crystal  case  method  remark  C_Q (e²qQ/h) of ¹⁷O [MHz]
amorphous InGaZnO4 of low density (5.53 g/cm³)  O atom (bonded to 3 In; 3.77 Å from the defect) at an O vacancy (charge +2; the missing O was bonded to 2 Ga and 3 Zn; nearest metals Zn at 2.1 Å, Ga at 2.2 Å, Zn at 2.4 Å, Zn at 2.4 Å and Ga at 2.8 Å)  HSE06 on r²SCAN geometries  such values missed their lab check; a learned potential made the glass; includes a lasting rearrangement of the glass  4.49